Q: What does DFT-PBEsol give for SrMg2Li6 (space group Immm)?
A: The formation energy from the elements is 0.06 eV per atom.

Q: What does AM05 give for V2AlC MAX phase (space group P63/mmc)?
A: The DOS within ~0.2 eV of E_F is 0.553 states/eV per atom.

Task: estimate the DFT-PBEsol result for Hf3VCo4 (space group P4/mmm) (biaxially strained by -2% in the (001) plane).
Answer: lattice parameter along the a axis 3.008 Å, c-axis length 12.53 Å, ρ 12.04 g/cm3, mean nearest-neighbour distance 2.609 Å, min. V–1NN distance 2.495 Å and maximum first-shell bond length around vanadium 2.495 Å

Task: estimate the r2SCAN+D3(BJ) result for CH3N3O2Se (space group P-1) (lattice fixed to that of CH3N3O2S).
Answer: calculated band gap 3.81 eV

Q: What does DFT-HSE06 give for Rb2SrCdBi2 (space group P-4m2)?
A: The mean atomic volume is 41.3 Å³/atom.

Task: estimate the r2SCAN+rVV10 result for FeCo3 (space group I4/mmm).
Answer: calculated band gap 0.00 eV

Task: estimate the DFT-HSE06 result for Fr2KScCl6 (space group Fm-3m).
Answer: calculated band gap 5.70 eV

Task: estimate the optB88-vdW result for Pd2Sn3 (space group P63/mmc).
Answer: DOS within ~0.2 eV of E_F 0.349 states/eV per atom

Q: What does DFT-r2SCAN give for LaZr2Sn (space group Cmcm)?
A: The DOS within ~0.2 eV of E_F is 0.920 states/eV per atom, the G_H is 30.84 GPa, the polycrystalline Young's modulus (Hill) is 80.05 GPa, the Poisson's ratio ν_H in the Hill approximation is 0.298, the polycrystalline longitudinal sound velocity is 4.061 km s⁻¹ and the isotropic aggregate V_S is 2.179 km s⁻¹.

Task: estimate the DFT-PBEsol result for TaCo4Al3 (space group P4/mmm).
Answer: formation energy from the elements -0.53 eV per atom

Q: What does DFT-PBEsol give for Sn2InTe4 (space group P2/m) (remark: without LO-TO splitting)?
A: The highest phonon wavenumber at q = 0 (without LO–TO splitting) is 162 1/cm.

Q: What does MACE-MPA-0 (machine-learned potential) give for TiAg2Al4 (space group R-3m)?
A: The compression modulus is 86 GPa.

Task: estimate the DFT-PBEsol result for FePdCu2 (space group I-4m2) (spins 120° spiral).
Answer: net magnetic moment μ 0.00 μB per atom

Q: What does DFT-PBEsol give for MgCo4Zn3 (space group P4/mmm) (remark: doubtful: it relaxed to a cell whose proportions differ from the given one's by over 8%)?
A: The formation energy from the elements is 0.08 eV per atom.

Q: What does DFT-PBEsol give for TiCoNi4Al8 (space group P2/m)?
A: The DOS within ~0.4 eV of E_F is 0.507 states/eV per atom, the spin polarization P close to the Fermi level is 4.58 % and the maximum atom-resolved spin moment is 0.375 μB.

Q: What does DFT-r2SCAN give for CrPd4Au3 (space group I4/mmm) (spins antiparallel between neighbouring (001) planes)?
A: The DOS within ~0.4 eV of E_F is 0.721 states/eV per atom and the maximum atom-resolved spin moment is 3.488 μB.